Simulation summary

crystal; space group; method; energy by which the lowest direct gap exceeds the band gap with the DD-r2SCANH functional [eV]
scheelite-type silver pertechnetate; I41/a; DD-r²SCANH with spin-orbit coupling; 0.16
brownmillerite dicalcium aluminate; -; DD-r²SCANH; 0.00
Sr4TeSe3; R3m; DD-r²SCANH with spin-orbit coupling; 0.00
BiAl2S4; P4/nnc; DD-r²SCANH with spin-orbit coupling; 0.09
beta-gallium(III) oxide; -; DD-r²SCANH with spin-orbit coupling; 0.00
CaBi2O6; P-31m; DD-r²SCANH with spin-orbit coupling; 0.19
CuAlSeS; Cc; DD-r²SCANH with spin-orbit coupling; 0.00
LiLa(CN2)2; P21/m; DD-r²SCANH with spin-orbit coupling; 0.11
Li2Ta4O11; R-3c; DD-r²SCANH with spin-orbit coupling; 0.25
Ba4BiAsO; I4mm; DD-r²SCANH with spin-orbit coupling; 0.00
chalcopyrite BeGeAs2; -; DD-r²SCANH with spin-orbit coupling; 0.45
MgZnSnO4; Imma; DD-r²SCANH with spin-orbit coupling; 0.00
Mg5SeS4; I4/mmm; DD-r²SCANH with spin-orbit coupling; 0.14
LiAlSe2 (lithium aluminum selenide); Pna21; DD-r²SCANH with spin-orbit coupling; 0.00
chalcopyrite AgAlSe2; I-42d; DD-r²SCANH with spin-orbit coupling; 0.00
Sc3GaO6; R-3; DD-r²SCANH with spin-orbit coupling; 0.11
MgHfO3 (magnesium hafnate); R-3; DD-r²SCANH with spin-orbit coupling; 0.04
Cd(OH)Cl (cadmium chloride hydroxide); P63mc; DD-r²SCANH with spin-orbit coupling; 0.00
BaHfN2; P4/nmm; DD-r²SCANH with spin-orbit coupling; 0.00
YTa3O9; P21/m; DD-r²SCANH with spin-orbit coupling; 0.14
FeAl3; P42/mnm; DD-r²SCANH; 0.64
Zn2GeSiAs4; I-4; DD-r²SCANH with spin-orbit coupling; 0.11
CaGe2O5; P-1; DD-r²SCANH with spin-orbit coupling; 0.03
MgHg3S4; P-43m; DD-r²SCANH with spin-orbit coupling; 0.00